First-principles data

[GGA-PBEsol] Na₃BaCa₂Sb₂Bi in Amm2: enthalpy of formation = -0.78 eV per atom
[HSE] Mg2Co2Si in P4/mbm (remark: doubtful: it includes the strain energy of another functional's geometry): enthalpy of formation = 0.02 eV per atom
[AM05] Cu₁₂InGaSn₂ in P6̄m2 (remark: doubtful: it includes the strain energy of another functional's geometry): enthalpy of formation = -0.02 eV per atom
[GGA-PBEsol] YAlO₃ perovskite: enthalpy of formation = -3.47 eV per atom [experimental value: formation enthalpy -1813.4 kJ/mol (perovskite, 298 K)]
[r2SCAN+D3(BJ)-ATM+SOC] Mg6In2N in Fm-3m: enthalpy of formation = -0.33 eV per atom
[GGA-PBEsol] Pd₄Cu₃In₂ in C2/m: enthalpy of formation = -0.32 eV per atom
[HSE] Ba₄Ca₈Al₃Pb in Cm (remark: doubtful: it includes the strain energy of another functional's geometry): enthalpy of formation = -0.20 eV per atom
[SCAN+rVV10] Sr2SnO4 in P42/ncm (remark: doubtful: it includes the strain energy of another functional's geometry): enthalpy of formation = -2.73 eV per atom
[r²SCAN] Rb2H2Te in C2/c: enthalpy of formation = -0.74 eV per atom
[MS-B86bl] HfPtSe₃Te in C2/m (remark: doubtful: it includes the strain energy of another functional's geometry): enthalpy of formation = -0.71 eV per atom
[HSE] In₈Se in I4/mmm (remark: doubtful: it includes the strain energy of another functional's geometry): enthalpy of formation = -0.04 eV per atom
[r²SCAN] BaMoF6 in R-3m: enthalpy of formation = -3.31 eV per atom
[r2SCAN+D3(BJ)+SOC] BaSr₂Te₂S in C2/c: enthalpy of formation = -2.18 eV per atom
[LDA] InAs in P4₂/mnm: enthalpy of formation = -0.14 eV per atom [experimental value: InAs (F-43m): formation enthalpy -13.9 kcal/mol (298 K, hot-zone calorimetry)]
[r2SCAN+D3(BJ)] In₇GaSe₅S₃ in Pm, freestanding sheet, 1L nanosheet: enthalpy of formation = -0.64 eV per atom
[r²SCAN] La₈Te₁₁S in C2: enthalpy of formation = -1.88 eV per atom